Computed values

orthorhombic Hg2Mg2STe2Se (#38), at the lattice parameters of Cd2Mg2STe2Se
functional: Hartree-Fock+SOC
computed minimum direct band gap: 6.323 eV

Ag2CdGeTe2Se2 (C2)
functional: r2SCAN meta-GGA
shortest Ag–neighbor distance in the first coordination shell: 2.630 Å
maximum first-shell Ag–neighbour separation r_max: 2.783 Å